DFT results

BaSc2HfO6 (Pmc2_1, No. 26), point defect V_Sc^0, vs. pure elements, 40 atoms/cell by rMS-RPBEl (remark: doubtful: it includes the strain energy of another functional's geometry) → formation enthalpy 11.50 eV
ScPdZn4 (F-43m, No. 216), point defect V_Sc^0, vs. pure elements, 24 atoms/cell by PET-OMAD-S (machine-learned potential) → formation enthalpy 1.83 eV
ordered Mg0.375Cd0.375Zn0.25Se (P-4, No. 81), point defect V_Se^0 (next to 2 Cd, 1 Mg and 1 Zn), vs. pure elements, 32 atoms/cell by r2SCAN+D4 (remark: doubtful: it includes the strain energy of another functional's geometry) → formation enthalpy 3.22 eV
SrMg2Ag2Sn2 (R-3m, No. 166), point defect Sr_Mg^0, vs. pure elements, 28 atoms/cell by DFT (PBEsol) → formation enthalpy 0.51 eV
PdAg2F5 (P-1, No. 2), point defect V_F^0 (site 3 of 3), vs. pure elements, 32 atoms/cell by mBEEF (remark: doubtful: it includes the strain energy of another functional's geometry) → formation enthalpy 2.37 eV
Ti8Ta2C5 (P-1, No. 2), point defect V_Ti^0 (site 2 of 4), vs. pure elements, 30 atoms/cell by DFT (r2SCAN) → formation enthalpy 4.55 eV
Pb2CdSe3 (P-3m1, No. 164), point defect Pb_Cd^0, vs. pure elements, 24 atoms/cell by r2SCAN+rVV10 (remark: doubtful: it includes the strain energy of another functional's geometry) → formation enthalpy -0.03 eV
Y10Ga3As3 (P-62m), neutral Ga-on-Y antisite (8-fold site), 32-atom cell, from the pure elements by DFT (PBEsol) → formation enthalpy 0.77 eV